a-GaZnO (Ga:Zn = 1:2), Zn atom (bonded to 5 O; 3.68 Å from the defect) at interstitial H (charge +1; as a hydroxyl; nearest metals Ga at 2.4 Å, Zn at 2.5 Å, Zn at 2.5 Å, Zn at 2.6 Å and Zn at 2.8 Å)
functional: LAK on r2SCAN geometries
remark: such values missed their lab check; a learned potential made the glass; includes a lasting rearrangement of the glass
⁶⁷Zn NMR quadrupolar coupling parameter C_Q: -19.6 MHz

a-InGaZnO4, Zn atom (bonded to 4 O at 1.88 to 2.05 Å), quenched sample no. 4, free of defects
functional: r2SCAN with semicore states
remark: such values missed their lab check; a learned potential made the glass
⁶⁷Zn NMR quadrupolar coupling parameter C_Q: -23.4 MHz